First-principles data

When a (0001)-oriented surface of rhombohedral In3Se2S2 in #166 is calculated with r2SCAN+rVV10, the work function is 5.14 eV.
When tetragonal AlAg2BSe4 in #82 (temperature: 300) is calculated with DFT (PBEsol), the lattice thermal conductivity κl parallel to c at room temperature from Boltzmann transport calculations with the PBEsol functional is 0.59 W m-1 K-1.
When orthorhombic NbTaB2 in #38 is calculated with phonons alone in r2SCAN, at 300 K, the electron MFP at room temperature from r²SCAN is 16.6 nm.
When rhombohedral CoNd2S in #166 is calculated with r2SCAN meta-GGA, the shear modulus G is 31 GPa and the Young's modulus of elasticity is 80 GPa.
When hexagonal Hf3SiC2 in #194 is calculated with rev-vdW-DF2, the net spin moment is 0.00 μB per atom.
When CuMnO2 in C2/m is calculated with r2SCAN+U, the calculated energy band gap is 1.14 eV.
We ran r2SCAN meta-GGA on tetragonal Ga2Zn2Pr in #139 and found that its volume per atom is 19.0 Å³/atom.
We ran r2SCAN+rVV10 on Ho3ScO6 in R-3 and found that its enthalpy of formation is -3.99 eV/atom.
When MgFeGe2O6 in C2/c is calculated with r2SCAN+U (remark: without scattering by spins), the BTE-calculated LTC along the a axis at room temperature using r2SCAN+U is 9.09 W m-1 K-1, the b-axis κL at room temperature from the phonon BTE with r2SCAN+U is 8.45 W m-1 K-1, the phonon thermal conductivity in the c direction at room temperature from the BTE with r2SCAN+U force constants is 12.84 W m-1 K-1, the maximum directional κL at room temperature from the r2SCAN+U phonon Boltzmann transport equation is 13.80 W m-1 K-1 and the κl,avg (300 K, isotopically pure, BTE, r²SCAN+U) is 10.46 W m-1 K-1.
We ran r2SCAN meta-GGA on Y3SiN in Cmcm and found that its enthalpy of formation is -1.12 eV/atom.
When monoclinic Ta3Te4Se2 in #12 is calculated with r2SCAN+rVV10, the net spin moment is 0.00 μB per atom.
When Sr4BiO7 in P21 is calculated with r2SCAN meta-GGA, the shear modulus G is 41 GPa and the Young's modulus of elasticity is 106 GPa.